Compound; Case; Method; Remark; Result
SiCl4* → SiCl3* + Cl* on the Si-terminated CoSi2(111) surface with 0.7 iPr-DAD/nm² preadsorbed; 1.49 nm² cell, iPr-dad: 1,4-diisopropyl-1,4-diazabutadiene; rev-vdW-DF2; "this method missed its lab check on clean surfaces' barriers; the clean surface's cell may differ in width; it binds differently on the clean surface"; change in transition-state energy from the clean surface, with both energies relative to the gas -0.25 eV
In on Hf's site near the interface of amorphous HfO2 on amorphous In3GaZn2O8; 1.2 Å into the amorphous HfO2 from interface 1, at a site bonded to 6 O; HSE06; "one site in one model; one charge is only metastable; the glass itself may hold the carrier; this method missed its lab check"; "E − EV of amorphous In3GaZn2O8 for the vertical 0 → -1 transition 1.12 eV; relaxation energy after the vertical transition from charge 0 to -1 1.38 eV; total mass-weighted displacement, 0/-1 4.4 amu^½ Å"
amorphous ternary oxide containing gallium and zinc in a mole ratio of 5 to 1; "O atom (bonded to 3 Ga and 1 Zn; 3.43 Å from the defect) at interstitial H (charge +1; as a hydroxyl; nearest metals Ga at 2.3 Å, Zn at 2.4 Å, Zn at 2.8 Å, Ga at 3.0 Å and Ga at 3.3 Å)"; r2SCAN; "such values missed their lab check; a learned potential made the glass"; "¹⁷O quadrupole coupling C_Q (eQV_zz/h) 3.87 MHz; quadrupolar asymmetry 0.55"
initially bare TiN(100), then modified (added H: 5.6 per nm²); recoil ejection of TiH from the surface, kick along the outward normal to the group TiH as a whole with ligands that it shared with its neighbours, which has 4 Ti-N and 3 H-Ti bonds to the surface and whose Ti lies 2.37 Å below the highest atom, 0.71 nm² cell at 0 K, one trajectory after a recoil of 9.044 eV; r2SCAN molecular dynamics; -; "net potential-energy increase ΔEp after 97.67 fs 7.50 eV; net potential-energy increase ΔEp after 127.53 fs 7.57 eV; net potential-energy increase ΔEp after 161.4 fs 7.64 eV"
the reaction Ir(acac)3* → Ir(acac)2* + acac* on Ir(111) precovered with 23.0 B per nm²; 1.61 nm² cell, acac: acetylacetonate; optB88-vdW//rev-vdW-DF2; "the same calculation in rev-vdW-DF2 missed its lab check on clean surfaces' barriers; the layer has a lower arrangement that the search missed; the search may have missed a lower arrangement of the layer; the path may rise further; only an estimate, as no saddle converged"; "forward barrier Ea,fwd, referenced to the adsorbed reactant 1.51 eV; Ea,app (from the gas-phase reactant) -0.63 eV"
m-Hf0.5Zr0.5O2 (010) slab in vacuum (P21/c, 6 cation layers); ordered in alternate Hf and Zr planes, both in-plane lattice constants strained by +3%, zero adsorbate coverage; r2SCAN+rVV10; "not checked against measurements; the k-mesh can miss a band edge"; "E_vac − E_VBM averaged over both surfaces 7.94 eV; E_vac − E_CBM averaged over both faces 4.04 eV"
gaseous Ga2(C6H12NO)2(Me)4 in the saturated vapor over solid Ga2(C6H12NO)2(Me)4 (C6H12NO has SMILES CC([O-])=NC(C)(C)C); molecular crystal, space group P-1, hypothetical packing copied from the Al analogue; r2SCAN-D4//rev-vdW-DF2; "the same calculation in rev-vdW-DF2 missed its lab check on differences between like compounds; melting and decomposition are ignored; this method overstates metal-organics' vapor pressures, on average over tenfold; a free molecule has an imaginary mode"; vapour-phase mole fraction at the temperature where the vapour pressure reaches 1 Torr 0.00067
pristine (-111) facet of m-HfO2; reacted Br2 (split into Br (on Hf) and Br (on O)), adsorption density 0.76 nm⁻²; r2SCAN on r2SCAN+rVV10 geometries; other products may be lower; ΔE_vac relative to the adsorbate-free surface 0.16 eV
Au_3 on clean RuO2(110); lowest-energy structure found, unreacted with the surface; RPBE; "the same calculation in r2SCAN+rVV10 missed its lab check; the slab's magnetism may be an artefact"; "cluster binding energy per atom vs. separated adatoms on the surface (positive = bound) 0.77 eV; E_detach (one atom to an isolated adatom) 1.13 eV; energy per atom above the bulk-metal reference 0.54 eV; Eb = (E_slab + n E_atom − E_cluster/slab)/n 1.92 eV"
amorphous mixed oxide of indium, gallium and zinc in the atomic proportions 3:2:1; Zn atom (bonded to 5 O at 1.89 to 2.48 Å), quenched structure 8, no defects; r2SCAN with semicore states; "such values missed their lab check; a learned potential made the glass"; ⁶⁷Zn NMR quadrupolar coupling parameter C_Q -33.9 MHz
a-Hf2Si2O5N2; reaction Hf-N + HCl → Hf-Cl + H-N of one molecule with one Hf-N bond, single site selected for low ETS, d(Hf–N) = 2.12 Å, attacked Hf bonded to 3 O + 2 N, leaving N to 1 Si + 2 Hf at θ = 99°, 135° from this bond; r2SCAN+rVV10; "this method missed its lab check on reaction energies; a learned potential made the glass; the search is unsure in glasses with a metal; the attacked bond doesn't fully break"; "Gibbs free energy of reaction at 25 °C with each gas at 1 bar 0.52 eV; Gibbs free energy of reaction at 400 °C with each gas at 1 bar 1.10 eV; Gibbs free energy of reaction at 900 °C with each gas at 1 bar 1.85 eV"
aqueous cleavage of the Si-N bond of SiCl(OH)2-NHSiH3 (a cluster model of nitride with leftover Cl) by H2PO4⁻; associative pathway, 3 additional explicit waters, etchant concentration 1 mol/L; ωB97M-V/SMD//B3LYP-D4; this method missed its lab check; "G_rel of the reactant complex (RC) at 25 °C, with the infinitely separated reactants set to zero 9.7 kJ mol⁻¹; free energy of the Si–O bond-forming transition state TS1 relative to the isolated reactants at 25 °C 14.5 kJ mol⁻¹; G_rel of the 1st intermediate (adduct, T = 25 °C, referenced to separated reactants) -0.3 kJ mol⁻¹; relative free energy of the second transition structure (H transfer) at 25 °C, with the sum of the isolated reactants set to zero 29.3 kJ mol⁻¹; ΔG(IM2) relative to isolated reactants (adduct, T = 25 °C) -11.2 kJ mol⁻¹; TS3 free energy vs. free reactants (Si-N bond rupture, 25 °C) 7.7 kJ mol⁻¹"